Computed values

| Crystal | Space group | Method | Result |
|---|---|---|---|
| TiIrPt6BeSi | I4mm, No. 107 | r²SCAN | density 16.46 g/cm³; energy above the lowest-energy combination of other phases 43 meV/atom; cohesion energy 6.17 eV per atom; D(EF) 0.40 per eV per atom |
| AgInSi2Sb4 | I-42m | r²SCAN+rVV10 | density 5.36 g/cm³; cohesion energy 3.18 eV per atom; D(EF) 0.11 per eV per atom |
| PtAu2Al6 | Immm | PBEsol | density 7.81 g/cm³; D(EF) 0.33 per eV per atom |
| Ti4C3S | P63/mmc, No. 194 | r²SCAN | density 4.77 g/cm³; energy above the lowest-energy combination of other phases 11 meV/atom; cohesion energy 6.76 eV per atom; D(EF) 0.20 per eV per atom |
| HgZn4Te5 | Cmc21, No. 36 | r²SCAN+rVV10 | density 6.23 g/cm³; cohesion energy 2.45 eV per atom |
| TlLaSe2 | R-3m | r²SCAN+rVV10 | density 6.57 g/cm³; energy above the lowest-energy combination of other phases -4 meV/atom; cohesion energy 4.64 eV per atom |
| Co2Fe5S8 | P-42m | r²SCAN | density 3.77 g/cm³; energy above the lowest-energy combination of other phases 53 meV/atom; cohesion energy 4.26 eV per atom; D(EF) 0.36 per eV per atom |
| CdPd15Pt18Se30 | P-43m, No. 215 | r²SCAN | density 10.16 g/cm³; energy above the lowest-energy combination of other phases 68 meV/atom; cohesion energy 4.08 eV per atom; D(EF) 0.43 per eV per atom |